Computed values

Calculations on Hf at the Pu position in B1 PuSe (1 in 16) with GGA-PBEsol yield a density of states N(E) averaged over approximately E_F ± 0.4 eV of 2.835 states/eV per atom, a degree of spin polarisation around E_F of 89.74 %, a net μ_spin per cell of 85.41 μ_B and a largest local magnetic moment (spin contribution) of 5.049 μ_B. With DFT-LDA, we obtain for neutral antisite In on the Y sublattice in In3 N4 Y1 [Pm-3m] (32-atom cell) a density of states N(E) averaged over approximately E_F ± 0.4 eV of 0.252 states/eV per atom.